t-ZrO2, hafnium dopant on a zirconium site (Hf_{Zr}), sublattice concentration 1/8 by GGA-PBEsol (remark: doubtful) -> ⟨d⟩ from the doped site to its 4 NNs 2.057 angstrom
ordered Si0.5Ge0.5 (C2/m, No. 12), nitrogen dopant on a germanium site (N_{Ge}), -1% biaxial strain in the (11-20) plane (cubic {110}), 5.56% N substitution by GGA-PBEsol (remark: doubtful) -> ⟨d⟩ from the doped site to its 4 NNs 2.121 angstrom
NbO (Pm-3m), Sb substituting for Nb, 16.7% Sb by GGA-PBE -> ⟨d⟩ from the doped site to its 4 NNs 2.526 angstrom, relative change in volume per atom 8.574 %
InTiF4 (P-43m, No. 215), lead dopant on an indium site (Pb_{In}), sublattice concentration 1/4 by GGA-PBEsol -> ⟨d⟩ from the doped site to its 4 NNs 3.453 angstrom, relative change in volume per atom 13.97 %
CuSn5O6 (P4mm, No. 99), gallium dopant on a tin site (Ga_{Sn}) (site 3 of 5), dopant: Ga, 20% by rev-vdW-DF2 -> ⟨d⟩ from the doped site to its 4 NNs 2.064 angstrom, relative change in volume per atom -3.022 %
HfSiC2 (Cm, No. 8), gallium dopant on a silicon site (Ga_{Si}) (site 1 of 4), sublattice concentration 1/12 by GGA-PBEsol (remark: doubtful) -> ⟨d⟩ from the doped site to its 4 NNs 2.113 angstrom
ordered InSe0.5S0.5 (P-6m2, No. 187), mercury dopant on an indium site (Hg_{In}) (next to 1 In and 3 Se), dopant: Hg, 25% by PBE+D3(BJ) (remark: doubtful) -> ⟨d⟩ from the doped site to its 4 NNs 2.665 angstrom
ZnSnSb2 (I-42d, No. 122), aluminum dopant on a tin site (Al_{Sn}), dopant: Al, 12.5% by GGA-PBEsol -> ⟨d⟩ from the doped site to its 4 NNs 2.679 angstrom
t-HfO2, tantalum dopant on a hafnium site (Ta_{Hf}), sublattice concentration 1/8 by GGA-PBE (remark: doubtful) -> ⟨d⟩ from the doped site to its 4 NNs 2.015 angstrom
InGaSe2 (P-3m1), Fe substituting for Ga, under -1.2% of biaxial strain in the (0001) plane, 25% Fe by PBE+D3(BJ) -> ⟨d⟩ from the doped site to its 4 NNs 2.300 angstrom, relative change in volume per atom -5.537 %
cuprite-type Ag2O (Pn-3m, No. 224), hydrogen dopant on an oxygen site (H_{O}), sublattice concentration 1/8 by LDA -> ⟨d⟩ from the doped site to its 4 NNs 1.865 angstrom, relative change in volume per atom -6.662 %
ordered Cd0.5Zn0.5S (Cmc21, No. 36), antimony dopant on a cadmium site (Sb_{Cd}), -2% biaxial strain in the (10-10) plane (indexed on the ordered cell), 25% Sb doping by GGA-PBEsol -> ⟨d⟩ from the doped site to its 4 NNs 2.746 angstrom, relative change in volume per atom 0.492 %
LiAgCl2 (R3m), Mg substituting for Ag, 25% Mg by GGA-PBEsol -> ⟨d⟩ from the doped site to its 4 NNs 2.372 angstrom
GeSi4C5 (I-4), Sb substituting for Ge, 1 in 4 by GGA-PBEsol (remark: doubtful) -> ⟨d⟩ from the doped site to its 4 NNs 2.084 angstrom
CaAgPO4 (Cmcm, No. 63), magnesium dopant on a silver site (Mg_{Ag}), sublattice concentration 1/4 by GGA-PBEsol -> ⟨d⟩ from the doped site to its 4 NNs 2.026 angstrom, relative change in volume per atom 1.212 %
TiHf2O6 (C222, No. 21), silver dopant on a hafnium site (Ag_{Hf}), dopant: Ag, 25% by GGA-PBEsol -> ⟨d⟩ from the doped site to its 4 NNs 1.938 angstrom, relative change in volume per atom -10.46 %